Calculated properties

| compound | space group | theory | result |
|---|---|---|---|
| Co2ZnAl | P4/mmm | r2SCAN | Zn NQCC (absolute value) 2.02 MHz; highest Zn NQR frequency 0.554 MHz; electric field gradient (EFG) V_zz at aluminum nuclei 0.24 ×10²¹ V/m²; aluminum electric field gradient (EFG) asymmetry parameter 0.39; Al NQCC (absolute value) 0.840 MHz; highest Al NQR frequency 0.245 MHz |
| SrMnHfN₃ | P2₁/m | r2SCAN | Mn NQCC (absolute value) 51.5 MHz; highest Mn NQR frequency 15.4 MHz; electric field gradient (EFG) V_zz at hafnium nuclei 17.5 ×10²¹ V/m²; hafnium electric field gradient (EFG) asymmetry parameter 0.02; Hf NQCC (absolute value) 1423 MHz; highest Hf NQR frequency 305 MHz |
| rhombohedral La₂NiMnO₆ | - | r²SCAN+U | Ni NQCC (absolute value) 0.357 MHz; highest Ni NQR frequency 0.179 MHz; electric field gradient (EFG) V_zz at manganese nuclei 0.28 ×10²¹ V/m²; manganese electric field gradient (EFG) asymmetry parameter 0.00; Mn NQCC (absolute value) 2.24 MHz; highest Mn NQR frequency 0.673 MHz |
| BiGeTeO₆ | P-31c | r2SCAN | Ge NQCC (absolute value) 6.59 MHz; highest Ge NQR frequency 1.10 MHz; electric field gradient (EFG) V_zz at tellurium nuclei 3.54 ×10²¹ V/m²; tellurium electric field gradient (EFG) asymmetry parameter 0.00; electric field gradient (EFG) V_zz at oxygen nuclei -9.84 ×10²¹ V/m²; oxygen electric field gradient (EFG) asymmetry parameter 0.39 |